First-principles data

According to HSE06 on r²SCAN+rVV10 geometries, a substrate-free HfO2 film 3 cation layers thick, cut parallel to the (100) plane of the antipolar Pbca crystal (indexed on a 10.0 × 5.2 × 5.0 Å cell, bare) (remark: not checked against measurements; it may have no barrier to the lower form; only metastable; the k-mesh can miss a band edge) has an EA (bulk band edge, higher-vacuum-level surface) of 2.76 eV and an E_vac − E_CBM(bulk) at the face with the lower vacuum level of 2.51 eV. At the one-shot HSE06 on r²SCAN+rVV10 orbitals and geometries level, a t-Hf0.5Zr0.5O2 (101) slab in vacuum (P42/nmc, 4 cation layers) (indexed on a 3.6 × 3.6 × 5.2 Å cell, Hf and Zr in alternate planes, bare) (remark: not checked against measurements; the k-mesh can miss a band edge) shows an EA (bulk band edge, higher-vacuum-level surface) of 2.33 eV and an E_vac − E_CBM(bulk) at the face with the lower vacuum level of 2.30 eV. According to one-shot HSE06 on r²SCAN+rVV10 orbitals and geometries, a t-ZrO2 (101) slab in vacuum (P42/nmc, 6 cation layers) (indexed on a 3.6 × 3.6 × 5.2 Å cell, 1×2 cell, bare) (remark: not checked against measurements; the k-mesh can miss a band edge) has a bulk-referenced electron affinity (average of the two surfaces) of 2.46 eV. At the one-shot HSE06 on r²SCAN+rVV10 orbitals and geometries level, a free-standing (100) film of 6 cation layers cut from body-centred tetragonal (P42/mnm) GaN (indexed on a 5.5 × 5.5 × 3.2 Å cell, 2×1 cell, with 2 H2O taken up on each face per 35 Å² cell) (remark: not checked against measurements; sensitive to the arrangement of H; the k-mesh can miss a band edge) shows a bulk-referenced electron affinity (average of the two surfaces) of 2.02 eV. At the one-shot HSE06 on r²SCAN+rVV10 orbitals and geometries level, free-standing TiO2(110) (α-PbO2-type parent phase, Pbcn, No. 60, thickness of 5 cation layers) (indexed on a 4.5 × 5.5 × 4.9 Å cell, bare) (remark: not checked against measurements; one-shot gaps come out too wide in this compound; the k-mesh can miss a band edge) shows a bulk-referenced electron affinity (average of the two surfaces) of 3.59 eV. According to one-shot HSE06 on r²SCAN+rVV10 orbitals and geometries, a free-standing fluorite (Fm-3m) CeO2(111) slab with 3 cation layers (bare) (remark: not checked against measurements; one-shot gaps come out too wide in this compound; the k-mesh can miss a band edge) has a bulk-referenced electron affinity (average of the two surfaces) of 2.75 eV. According to r²SCAN+rVV10, an unsupported (10-10) nanosheet of 6 cation layers taken from the wurtzite polymorph of AlN (P6_3mc) (2×1 cell, with 3 H2O taken up on each face per 31 Å² cell) (remark: not checked against measurements; some molecules are loosely bound and turn easily; sensitive to the arrangement of H; the k-mesh can miss a band edge) has a bulk-referenced electron affinity (average of the two surfaces) of 1.54 eV.